DFT results

Compound	Space group	System	Theory	Remark	Result	experiment
SbAsSe₃	P2₁/m	-	r²SCAN+rVV10 shifted to the HSE06 gap	-	direct absorption edge (α = 10 μm⁻¹) 1.27 eV	-
β-MnO2	P42/mnm	-	r2SCAN meta-GGA	-	Curie–Weiss temperature -196 K	Curie-Weiss temperature = -783 K (β (rutile), single crystal, Curie-Weiss fit above the Néel temperature, magnetic susceptibility)
ZnSe	P6₃mc	-	r2SCAN meta-GGA	-	polaron-renormalized hole effective mass 1.2 m0	-
CaCuSb	P6₃/mmc	neodymium incorporated on the calcium sublattice	HSE06 hybrid DFT	further charges may be stable; 4f levels left out	E(0/+) - E_VBM 0.03 eV; E_CBM - E(0/+) 0.26 eV	-
MgIrZnSi	P63mc	193Ir Mössbauer spectrum	r2SCAN meta-GGA	-	ΔEQ(Ir) -0.64 mm/s; Vzz(Ir) -4.13 ×10²¹ V/m²; EFG asymmetry (Ir) 0.00	-
Zr₂PdPt	Pmn2₁	-	r2SCAN meta-GGA	-	Vzz(Pt) 25.2 ×10²¹ V/m²; EFG asymmetry (Pt) 0.08	-
Sr₇Ca₂	P3̄1m	-	r2SCAN meta-GGA	-	g(EF) 0.40 per eV per atom	-
Mn₂IrGe	P4/mmm	-	r2SCAN meta-GGA	-	unsigned quadrupole coupling constant (QCC) of Ir 531 MHz; highest NQR transition frequency for Ir 271 MHz	-
HoRh	Pm3̄m	-	r2SCAN meta-GGA	-	lowest plasmon energy 11.20 eV	-
1L-Bi₂Se₃/1L-In2Se3-oct	-	-	r²SCAN+rVV10	-	interface dipole -0.103 eV	-
CsKBiF₆	P3̄1c	-	r2SCAN meta-GGA	-	calculated Eg^dir 0.70 eV; calculated band gap including spin-orbit coupling 0.68 eV	-
YGaIrO₆	P3̄1c	193Ir Mössbauer effect	r2SCAN meta-GGA	-	ΔEQ(Ir) 0.54 mm/s; Vzz(Ir) 3.41 ×10²¹ V/m²; EFG asymmetry (Ir) 0.36	-
Tl₂BiSbTe₄	P2/m	-	r²SCAN+rVV10	-	unsigned quadrupole coupling constant (QCC) of Sb 10.8 MHz; highest NQR transition frequency for Sb 2.94 MHz	-
MgMnSe₂	R3̄m	-	r²SCAN + spin-orbit coupling	-	Mn orbital moment for magnetization along [0.50 1 0.21] 0.012 μ_B; Mn orbital moment for magnetization along [0.50 1 −0.15] 0.012 μ_B	-
K₂Cu₂NpS₄	C2/m	-	r2SCAN meta-GGA	-	Np 5f-band center vs. VBM (occupied states) -1.21 eV; S 3p electron count per atom (filled states) 4.8; S 3p-band center vs. VBM (occupied states) -3.34 eV	-
CrPt₂Cu	P4/mmm	-	r²SCAN + spin-orbit coupling	-	magnetocrystalline anisotropy K -10.8 MJ/m³; E_MAE -3.8 meV per magnetic atom	-